[DFT (PBE)] S [Cmmm, #65], (001) facet, thickness t = 12.9 Å: mean distance to the closest neighbouring atom = 2.364 Å, geometric slab thickness excluding atomic radii = 9.933 Å, closest atom–atom distance = 2.309 Å
[DFT (PBEsol)] B2 CoFe [Pm-3m], (110) surface, 6.0 Å film: mean distance to the closest neighbouring atom = 2.390 Å, geometric slab thickness excluding atomic radii = 3.983 Å, closest atom–atom distance = 2.350 Å
[DFT (PBE)] zinc-blende HgSe [F-43m], (110) surface, 11.1 Å film: mean distance to the closest neighbouring atom = 2.657 Å, geometric slab thickness excluding atomic radii = 9.208 Å, closest atom–atom distance = 2.635 Å
[DFT (PBEsol)] rammelsbergite (NiAs2) [Pnnm], (010) surface, 11.5 Å film: mean distance to the closest neighbouring atom = 2.308 Å, geometric slab thickness excluding atomic radii = 10.20 Å, closest atom–atom distance = 2.276 Å